ZnBe4Se5 in #119, temperature: 300, grain: 20 / Boltzmann equation in r²SCAN / average lattice thermal conductivity at 300 K from the Boltzmann transport equation with r2SCAN: 28.06 W m⁻¹ K⁻¹ / worst-direction phonon thermal conductivity kph at 300 K (Boltzmann transport, r2SCAN): 15.23 W m⁻¹ K⁻¹ / max-to-min anisotropy ratio of the phonon thermal conductivity at 300 K from r²SCAN BTE calculations: 2.26 / average relative linewidth ⟨Γ/ω⟩ at 300 K from the r2SCAN phonon Boltzmann equation: 0.41 % / coherence fraction κC/(κP + κC) at 300 K from r2SCAN BTE calculations: 0.37 % / direction-averaged κL (r2SCAN, 300 K, 20 nm grains): 5.9 W m⁻¹ K⁻¹
ordered Mg0.5Zn0.5Se in #26, temperature: 300 / Boltzmann equation in r²SCAN+rVV10 / average lattice thermal conductivity at 300 K from the Boltzmann transport equation with r2SCAN: 10.92 W m⁻¹ K⁻¹ / smallest principal value of the lattice thermal conductivity tensor at 300 K from r²SCAN with van der Waals interactions: 8.68 W m⁻¹ K⁻¹ / r2SCAN+rVV10 anisotropy ratio (max/min) of the lattice thermal conductivity at 300 K: 1.5 / r2SCAN+vdW average phonon linewidth-to-frequency ratio at 300 K: 0.9 % / coherence fraction κC/(κP + κC) at 300 K from r2SCAN BTE calculations: 3.08 %